Computed values

## In1 Mg2 Mo1 O6 (P1)
r2SCAN+U and HSE06 results
remark: signs depend on the cell's orientation
piezoelectric strain coefficient (d21): -3.8 pC/N
piezoelectric strain coefficient (d22): 3.1 pC/N
piezoelectric strain coefficient (d23): -0.3 pC/N
piezoelectric strain coefficient (d24): 6.9 pC/N
piezoelectric strain coefficient (d25): -4.3 pC/N
piezoelectric strain coefficient (d26): 5.8 pC/N

## O8 Ti1 V3 (Cc)
r2SCAN+U and HSE06 results
remark: signs depend on the cell's orientation
piezoelectric strain coefficient (d31): -0.4 pC/N
piezoelectric strain coefficient (d32): 0.3 pC/N
piezoelectric strain coefficient (d33): -1.0 pC/N
piezoelectric strain coefficient (d35): -0.5 pC/N

## Cu3 Nb1 Se3 Te1 (R3m)
DFT (r2SCAN) results
remark: signs depend on the cell's orientation
piezoelectric strain coefficient (d15): -2.7 pC/N
piezoelectric strain coefficient (d22): -2.4 pC/N
piezoelectric strain coefficient (d31): -1.9 pC/N
piezoelectric strain coefficient (d33): 2.3 pC/N

## CaHPO₄·2H₂O (Cc)
r2SCAN+rVV10 and r2SCAN results
remark: signs depend on the cell's orientation
piezoelectric strain coefficient (d31): 1.0 pC/N
piezoelectric strain coefficient (d32): 0.6 pC/N
piezoelectric strain coefficient (d33): -4.7 pC/N
piezoelectric strain coefficient (d35): 5.0 pC/N

## AgMg2AlTe4 (I-42m)
r2SCAN+rVV10 and r2SCAN results
remark: signs depend on the cell's orientation
piezoelectric strain coefficient (d14): -7.2 pC/N
piezoelectric strain coefficient (d36): -3.9 pC/N

## ordered Sn₀.₇₅Ge₀.₂₅S (Pm)
r2SCAN+rVV10 and r2SCAN results
remark: signs depend on the cell's orientation
piezoelectric strain coefficient (d31): 0.7 pC/N
piezoelectric strain coefficient (d32): -0.7 pC/N
piezoelectric strain coefficient (d33): -9.3 pC/N
piezoelectric strain coefficient (d35): -2.4 pC/N

## Ba3 Fe3 O14 Si2 Ta1 (P321)
r2SCAN+U and HSE06 results
remark: signs depend on the cell's orientation
piezoelectric strain coefficient (d11): -6.8 pC/N
piezoelectric strain coefficient (d14): 2.2 pC/N

## Cu1 Ga1 Mg2 Se4 (I4̄2m)
DFT (r2SCAN) results
remark: signs depend on the cell's orientation
piezoelectric strain coefficient (d14): -5.7 pC/N
piezoelectric strain coefficient (d36): -2.7 pC/N

## Cl3 N1 Pr4 S3 (P6₃mc)
DFT (r2SCAN) results
remark: signs depend on the cell's orientation
piezoelectric strain coefficient (d15): 5.6 pC/N
piezoelectric strain coefficient (d31): 0.9 pC/N
piezoelectric strain coefficient (d33): -1.4 pC/N

## Ga1 La1 Se2 (Cm)
r2SCAN+rVV10 and r2SCAN results
remark: signs depend on the cell's orientation
piezoelectric strain coefficient (d31): -2.4 pC/N
piezoelectric strain coefficient (d32): -2.2 pC/N
piezoelectric strain coefficient (d33): 4.1 pC/N
piezoelectric strain coefficient (d35): -0.1 pC/N

## Mn1 Sn1 Te4 Tl2 (I4̄2m)
r2SCAN+rVV10 and PBEsol+U results
remark: signs depend on the cell's orientation
piezoelectric strain coefficient (d14): 4.5 pC/N
piezoelectric strain coefficient (d36): 3.1 pC/N

## nickel tantalate (NiTa₂O₆) (P321)
r2SCAN+U and HSE06 results
remark: signs depend on the cell's orientation
piezoelectric strain coefficient (d11): 0.3 pC/N
piezoelectric strain coefficient (d14): 6.0 pC/N

## N3 V1 Zn2 (Cmc2₁)
DFT (r2SCAN) results
remark: signs depend on the cell's orientation
piezoelectric strain coefficient (d15): -2.4 pC/N
piezoelectric strain coefficient (d24): -2.6 pC/N
piezoelectric strain coefficient (d31): -1.8 pC/N
piezoelectric strain coefficient (d32): -2.7 pC/N
piezoelectric strain coefficient (d33): 3.7 pC/N

## O6 Ru1 Sb1 Sc1 (P4₂nm)
r2SCAN and HSE06 results
remark: signs depend on the cell's orientation
piezoelectric strain coefficient (d15): 2.0 pC/N
piezoelectric strain coefficient (d31): 1.5 pC/N
piezoelectric strain coefficient (d33): -1.7 pC/N

## Ba3ZnTiWO9 (P63mc)
DFT (r2SCAN) results
remark: signs depend on the cell's orientation
piezoelectric strain coefficient (d15): -7.0 pC/N
piezoelectric strain coefficient (d31): -1.1 pC/N
piezoelectric strain coefficient (d33): 0.7 pC/N

## As1 S2 (C2)
r2SCAN+rVV10 and r2SCAN results
remark: signs depend on the cell's orientation
piezoelectric strain coefficient (d34): -20.2 pC/N
piezoelectric strain coefficient (d36): -3.5 pC/N

## RbV5S8 (Cm)
r2SCAN+U and HSE06 results
remark: signs depend on the cell's orientation
piezoelectric strain coefficient (d11): 6.4 pC/N
piezoelectric strain coefficient (d12): 9.5 pC/N
piezoelectric strain coefficient (d13): -0.8 pC/N
piezoelectric strain coefficient (d14): 0.5 pC/N
piezoelectric strain coefficient (d15): 3.8 pC/N
piezoelectric strain coefficient (d16): -3.1 pC/N

## Cu1 La3 S7 Si1 (P6₃)
DFT (r2SCAN) results
remark: signs depend on the cell's orientation
piezoelectric strain coefficient (d14): 1.4 pC/N
piezoelectric strain coefficient (d15): 5.8 pC/N
piezoelectric strain coefficient (d31): 5.3 pC/N
piezoelectric strain coefficient (d33): -9.2 pC/N

## copper iron selenide (CuFeSe₂) (P4̄2m)
r2SCAN and PBEsol+U results
remark: signs depend on the cell's orientation
piezoelectric strain coefficient (d14): 3.3 pC/N
piezoelectric strain coefficient (d36): 9.7 pC/N

## Mo1 Nb2 O8 (P1)
DFT (r2SCAN) results
remark: signs depend on the cell's orientation
piezoelectric strain coefficient (d21): -1.8 pC/N
piezoelectric strain coefficient (d22): 6.6 pC/N
piezoelectric strain coefficient (d23): -1.4 pC/N
piezoelectric strain coefficient (d24): 0.2 pC/N
piezoelectric strain coefficient (d25): -0.6 pC/N
piezoelectric strain coefficient (d26): 0.6 pC/N

## Be2 Te3 Zn1 (Cc)
DFT (r2SCAN) results
remark: signs depend on the cell's orientation
piezoelectric strain coefficient (d31): 1.1 pC/N
piezoelectric strain coefficient (d32): 1.3 pC/N
piezoelectric strain coefficient (d33): -2.4 pC/N
piezoelectric strain coefficient (d35): 0.1 pC/N

## B1 Be2 F2 O3 Tl1 (R32)
DFT (r2SCAN) results
remark: signs depend on the cell's orientation
piezoelectric strain coefficient (d11): -0.3 pC/N
piezoelectric strain coefficient (d14): -0.3 pC/N

## Ni2Fe3P6TeO24 (R3)
r2SCAN+U and HSE06 results
remark: signs depend on the cell's orientation
piezoelectric strain coefficient (d11): -0.7 pC/N
piezoelectric strain coefficient (d14): 0.3 pC/N
piezoelectric strain coefficient (d15): 0.3 pC/N
piezoelectric strain coefficient (d22): -1.4 pC/N
piezoelectric strain coefficient (d31): 0.3 pC/N
piezoelectric strain coefficient (d33): 1.4 pC/N

## Cs2Mo3O9(TeO3) (P63)
DFT (r2SCAN) results
remark: signs depend on the cell's orientation
piezoelectric strain coefficient (d14): 1.1 pC/N
piezoelectric strain coefficient (d15): 37.1 pC/N
piezoelectric strain coefficient (d31): -4.7 pC/N
piezoelectric strain coefficient (d33): 23.4 pC/N